{"formula": "Cs3RbAu2P2", "sg": "Pm, no. 6", "case": "under biaxial strain of +1.5% in the (001) plane", "xc": "r2SCAN-L", "atomic volume [Å3/atom]": 34}
{"formula": "BaAuIn3", "sg": "I4mm, no. 107", "case": "under biaxial strain of +2% in the (110) plane", "xc": "HSE06", "atomic volume [Å3/atom]": 29}